Calculated properties

Formula & Space group & System & Theory & Remark & Result \\
\hline
tetragonal Ti2AlSn & P4/mmm & Mo substitutional on Ti, on 1 of 16 sublattice sites & DFT-r2SCAN & doubtful & energy of substitution 0.96 eV \\
NaTaOCl4 & - & nanosheet & DFT-PBEsol & - & EA 4.99 eV \\
orthorhombic HfTaW2Si2 & Fmm2 & neutral vacant Hf site, supercell of 36 atoms & r2SCAN+SOC & - & electronic DOS in a window of about ±0.4 eV centered on the Fermi energy 0.582 states/eV per atom \\
trigonal tantalum disilicide & P3112 & vanadium substitutional on Ta, on 1 of 9 sublattice sites & DFT-r2SCAN & - & energy of substitution 0.18 eV \\
monoclinic Na5AuBrCl3 & Cm & - & DFT-HSE06 & - & formation energy per atom -1.50 eV/atom \\
tetragonal Rh2PdZn3 & P4/mmm & - & SOGGA & doubtful: it includes the strain energy of another functional's geometry & formation energy per atom -0.45 eV/atom \\
U2Co3Si & P63/mmc & Ni substituting for Co, 16.7% Ni & DFT-PBEsol & - & electronic DOS in a window of about ±0.4 eV centered on the Fermi energy 1.611 states/eV per atom; spin polarization P close to the Fermi level 2.52 % \\
monoclinic PtPd5 & C2/m & - & EAM (force field) & without LO-TO splitting & highest optical phonon frequency at Γ 218 1/cm \\
TaMoS2Te2 & - & W substituting for Ta in a sheet, 1 in 6 & TM & - & electronic DOS in a window of about ±0.4 eV centered on the Fermi energy 0.555 states/eV per atom \\
half-Heusler CaAuBi & - & Lu substitutional on Ca, on 1 of 8 sublattice sites & DFT-r2SCAN & - & electronic DOS in a window of about ±0.4 eV centered on the Fermi energy 0.217 states/eV per atom \\
(100)-oriented orthorhombic Hf2N2Se surface & Immm & 7.1 Å thin film & DFT-HSE06 & - & computed band gap 2.18 eV \\
(100)-oriented tetragonal plutonium oxyfluoride surface & P4/nmm & 3.9 Å thin film & DFT-PBEsol & - & nearest-neighbor distance averaged over all atoms 2.208 Å; film thickness measured between the outermost atomic centers 1.937 Å; shortest interatomic distance d_min 2.142 Å \\
ZrNbRh6 & P63/mmc & - & DFT-r2SCAN & - & electronic DOS in a window of about ±0.4 eV centered on the Fermi energy 0.781 states/eV per atom \\
hexagonal LuAgSn & P-62m & - & r2SCAN+SOC & - & electronic DOS in a window of about ±0.4 eV centered on the Fermi energy 0.158 states/eV per atom \\
(010)-oriented monoclinic Cu2CdGeS3Te surface & Cm & 4.0 Å thin film & HISS+SOC & - & EA 3.78 eV \\
(110)-oriented tetragonal Sc3Pd2 surface & P4/mmm & 9.2 Å thin film & N12 & - & work function φ 3.10 eV \\
fergusonite dysprosium niobate & - & - & DFT-PBEsol & - & volume 12.1 Å³/atom \\
trigonal Ba4SrTa4O15 & P-3m1 & - & SevenNet-l3i5 (machine-learned potential) & - & Voigt–Reuss–Hill shear modulus 55.84 GPa; aggregate Young's modulus Y (VRH) 144.3 GPa; elastic stiffness coefficient c11 219.6 GPa; elastic stiffness coefficient c12 78.66 GPa; elastic stiffness coefficient c13 70.23 GPa; elastic stiffness coefficient c33 173.5 GPa \\
(001)-oriented monoclinic AgBS2 surface & C2/c & 9.2 Å thin film & DFT-r2SCAN & - & E_vac − E_VBM 6.15 eV \\
CoPt3Ni2 & C2/m & - & DFT-PBEsol & without LO-TO splitting & highest optical phonon frequency at Γ 253 1/cm \\
Mg2Zn3Al2 & - & (010) surface slab, ~10 Å thick, indexed on the ordered crystal's axes, outermost Mg replaced by Cd & HISS & - & work function φ 4.44 eV \\
(11-20)-oriented rhombohedral CaMgAu4In2 surface & R-3m & 7.1 Å thin film & DFT-r2SCAN & - & γ_surf 0.76 J/m² \\
(100)-oriented tetragonal CaMnFeGe2 surface & I-4m2 & 5.8 Å thin film & DFT-r2SCAN & - & work function φ 3.86 eV \\
tetragonal Hf2TaPt9 & P4/mmm & - & DFT-PBEsol & - & electronic DOS in a window of about ±0.4 eV centered on the Fermi energy 0.617 states/eV per atom \\